Calculated properties

PBEsol ΔSCF on r2SCAN+rVV10 geometries predicts that a Si atom (in a molecule with no bond to the surface; bonded to O and 3 C) of intact adsorbed SiMe3(OH) on amorphous SiO₂ with a surface OH density of 4.1 nm⁻² (0.69 nm⁻² coverage) (remark: its lab check passed, but had no case like this; one small patch, and a learned potential made the glass; the surface is metastable, as it has a lower form) has a Si 2p3/2 core ionization energy (relative to the vacuum level of the surface with no adsorbate, calibrated using one experimental peak) of 106.12 eV and a XPS chemical shift of Si 2p3/2 from the substrate component of -2.47 eV.
PBEsol ΔSCF on r2SCAN+rVV10 geometries predicts that a Si atom (in a molecule with no bond to the surface; bonded to H and 3 N) of intact adsorbed SiH(NMe2)3 on hydroxylated alpha-phase Al₂O₃ (0001) with 15.3 × 10¹⁴ bridging OH groups per cm² (0.73 nm⁻² coverage) (remark: its lab check passed, but had no case like this) has a Si 2p3/2 core ionization energy (relative to the vacuum level of the surface with no adsorbate, calibrated using one experimental peak) of 105.28 eV.
r2SCAN ΔSCF on r2SCAN+rVV10 geometries gives a surface Si atom (bonded to 3 Co and 2 Si, and to Cl of the adsorbate; level with the adsorbate-free surface's top heavy atom; one of 2 alike) beside intact adsorbed GaCl3 on clean Si-Co-Si trilayer-terminated CoSi₂(111) (0.91 nm⁻² coverage) (remark: its lab check passed, but had no case like this; partly dissociated, with a bond stretched by over 18%; at best metastable, as a reacted form is lower) a Si 2p3/2 binding energy (referenced to the Fermi level, calibrated to one measured line) of 99.69 eV, a XPS chemical shift of Si 2p3/2 from the substrate component of 0.30 eV, an initial-state contribution to the Si 2p3/2 core-level shift relative to the substrate peak of 0.35 eV and a final-state term of ΔE_B(Si 2p3/2) relative to the substrate peak of -0.05 eV.
r2SCAN ΔSCF on r2SCAN+rVV10 geometries predicts that a surface Si atom (bonded to 3 C, and to Cl of the adsorbate; 0.1 Å below the adsorbate-free surface's top heavy atom; Si-C 1.78 to 1.89 Å, Si-adsorbate Cl 2.26 Å) beside intact adsorbed HfCl4 on bare 4H-SiC(112̄0) (0.93 nm⁻² coverage) (remark: its lab check passed, but had no case like this) has a Si 2p3/2 core ionization energy (relative to the vacuum level of the surface with no adsorbate, calibrated using one experimental peak) of 105.89 eV, a XPS chemical shift of Si 2p3/2 from the substrate component of 0.35 eV, an initial-state contribution to the Si 2p3/2 core-level shift relative to the substrate peak of 0.24 eV and a final-state term of ΔE_B(Si 2p3/2) relative to the substrate peak of 0.11 eV.